With DFT-LDA, we obtain for a parallel bilayer of CdI2-type ZnCl2 on GaS in AbbA AbC stacking (site letters run upward, cations lowercase and anions uppercase, layers constrained to equal in-plane lattice constants) (remark: not checked against measurements) an energy difference from the AbbA BcA-stacked bilayer of 41.18 meV per unit cell, an interlayer gap Δz between the interfacial atomic planes of 3.636 Å and an electrostatic potential of the top vacuum region relative to the bottom one of 35.2 mV.

Calculations on a parallel bilayer of MgCl2 on GaS in AbbA AbC stacking (site letters run upward, cations lowercase and anions uppercase, layers constrained to equal in-plane lattice constants) with DFT-LDA (remark: not checked against measurements) yield an energy difference from the AbbA BcA-stacked bilayer of 39.57 meV per unit cell, an interlayer gap Δz between the interfacial atomic planes of 3.641 Å and an electrostatic potential of the top vacuum region relative to the bottom one of 38.3 mV.

Calculations on a bilayer of SnSSe (Se-Sn-S from the bottom) on GaSe midway between AbbA BcA and AbbA CaB stacking (site letters run upward, cations lowercase and anions uppercase, layers constrained to equal in-plane lattice constants) with HSE06-D3(BJ) on r2SCAN+rVV10 geometries (remark: not checked against measurements; sensitive to the layer spacing, which this method didn't relax) yield an energy difference from the AbbA BcA-stacked bilayer of 23.18 meV per unit cell.